Cu2 Gd1 Si2 (space group I4/mmm) | r²SCAN | magnetization M 1.41 Bohr magnetons per atom
Cu2 Hg1 S4 Si1 (space group Pmn21) | PBEsol | ΔHf -0.44 eV/atom
HfTaTi2Se8 (space group C2/m), sheet, 2 layers | LDA | electronic DOS in a window of about ±0.2 eV centered on the Fermi energy 0.431 states/eV per atom
CaIrGa3 (space group I4mm), neutral Ga vacancy (5-fold site), 25-atom cell, from the pure elements | PBEsol | ΔEf 1.60 eV
Ag, (311) film, about 10 Å thick, with Al for the outermost Ag | HSE06 | work function φ 4.40 eV
Al2 N1 Y6(111) surface (space group Fm-3m), thickness t = 16.4 Å | r²SCAN | work function φ 3.54 eV
ordered NaBr0.5Cl0.5 (space group P4/mmm) | r²SCAN (remark: doubtful: the differences between the cells may be largely numerical noise or rounding) | volume per atom 23.7 Å3/atom
Al1 Co1 Mo1 Ti1 (space group F-43m) | r²SCAN | a-axis lattice constant 6.137 angstrom
hawleyite (cadmium sulfide), Fe_Cd, 1-in-16 replacement | HSE06 (remark: doubtful) | calculated largest gap near EF 1.108 eV [experiment: undoped CdS (sphalerite, F-43m): band gap = 2.42 eV (298 K)]
stannite Cu2HgSiTe4 (space group I-42m), (100) surface, 12.2 Å film | LDA | electron affinity (EA) 4.53 eV
RhTeBr (space group P21/m), sheet, 2 layers | HSE06+D3 | electron affinity (EA) 5.20 eV
ordered Cd0.5Hg0.5Se0.5Te0.5(11-20) surface (space group R3m), thickness t = 8.9 Å | PBEsol | ionization potential 5.27 eV
ordered MoS0.5SeTe0.5 (space group Cm), 2D form, thickness of 4 layers | r²SCAN+rVV10 (remark: doubtful) | ionization potential 4.87 eV
In1 Si1 Te3 (space group P-31m), B_Si, 1-in-6 replacement | LDA | calculated largest gap near EF 0.267 eV | calculated highest occupied to lowest unoccupied eigenvalue gap 0.000 eV
MnAu5Ni6 (space group Pmm2) | PBEsol (remark: doubtful) | electronic DOS in a window of about ±0.4 eV centered on the Fermi energy 1.265 states/eV per atom | largest on-site spin moment 3.356 μB
Sc3VRu4 (space group P4/mmm) | PBEsol | volume per atom 15.1 Å3/atom
Ag2 Cu7(110) surface (space group Immm), thickness t = 8.4 Å | r²SCAN-L | work function φ 4.57 eV
Sb2 Se4 V1 (space group C2/m), neutral v_V (site 2 of 2), 28-atom supercell | LDA | net spin magnetisation per cell 7 μB | largest on-site spin moment 2.614 μB
Sb1 Sc1 Se1(110) surface (space group P4/nmm), thickness t = 10.7 Å | SCAN+rVV10 (remark: doubtful: it includes the strain energy of another functional's geometry) | E_surf 0.61 J/m²
F8 Ni2 Pt1, (001) slab, thickness ≈ 8 Å, indices referred to the ordered cell | r²SCAN (remark: not the ground state) | ionization potential 7.38 eV
Ag3 Al1 Sn4 Sr2 (space group P-4m2) | r²SCAN+D3(BJ)-ATM | electronic DOS in a window of about ±0.4 eV centered on the Fermi energy 0.248 states/eV per atom
Mo1 Ta2 W4 (space group Cm), neutral Mo_Ta (next to 1 Mo, 2 Ta and 5 W), 28-atom supercell | r²SCAN | electronic DOS in a window of about ±0.4 eV centered on the Fermi energy 0.403 states/eV per atom
Ag4 Cu1 La5 (space group P4/mmm) | r²SCAN+rVV10 | ΔHf -0.22 eV/atom
Cu3 Ti1 Zn4 (space group P4/mmm) | PBEsol | a-axis lattice constant 3.905 angstrom | unit cell dimension c 6.833 angstrom